DFT results

- Cu (Fm-3m), interstitial O paired with Ti substituting for Cu, 108-site supercell: DFT-r2SCAN (remark: not checked against measurements; only an order of magnitude, with no vibrational entropy) log10 of the equilibrium pairing constant (the pairs' concentration over the product of the lone atoms', all per host atom, in dilute solution at 100 °C) 18.7, log10 of the equilibrium pairing constant (the pairs' concentration over the product of the lone atoms', all per host atom, in dilute solution at 400 °C) 10.7